Calculated properties

Crystal	Symmetry	System	Method	Result
ScTiCu2	Pm	on the lattice of ScZrCu2	GGA-PBE	electronic density of states near the Fermi level (within about 0.2 eV) 1.008 states/eV per atom; avg. Fermi velocity v_F 1.737 10⁵ m/s
Zr₄C₃N	R3̄m	(0001)-plane biaxial strain: -2.25%, cell clamped out of plane	revTPSS	electronic density of states near the Fermi level (within about 0.2 eV) 0.177 states/eV per atom
ScV₂N₂I	P6̄m2	-	SCAN	electronic density of states near the Fermi level (within about 0.2 eV) 0.690 states/eV per atom
δ2-molybdenum mononitride	-	under uniaxial strain of +0.75% in the [11̄00] direction	PW91	electronic density of states near the Fermi level (within about 0.2 eV) 0.465 states/eV per atom; avg. Fermi velocity v_F 6.955 10⁵ m/s